Simulation summary

Within DFT-LDA, Y₄InGa₃Al₈ (I4/mmm) (remark: doubtful: it includes the strain energy of another functional's geometry) is found to have an energy of mixing from YGaAl2 and YInAl2 in the P4/mmm structure of 2.957 meV/atom.